HZO (HfZrO4) (space group Pc, No. 7), complex of a Ta dopant on a Hf site and an Al dopant on a Zr site (TaHf–AlZr), polar orthorhombic phase, Hf and Zr in alternate (001) planes, charge +1, spin 1/2, about C1 symmetry, nucleus: Zr with 7 O at 2.04 to 2.30 Å, 3.67 Å from the atom with the most spin; hybrid DFT (HSE06) (remark: hardly checked against measurements for such a metal; a lower, rearranged state exists; the isotropic part lacks core polarization); ⁹¹Zr dipolar hyperfine term T (A∥ = a_iso + 2T) 0.15 MHz
MoBr4 adsorbed on Si-terminated Mo3Si(110) precovered with 7.4 Br per nm², 1.35 nm² cell; rev-vdW-DF2 (remark: this method missed its lab check on clean surfaces; it may split as it lands; it binds differently on the clean surface); shift in adsorption energy vs. the clean surface (positive if weaker) 3.16 eV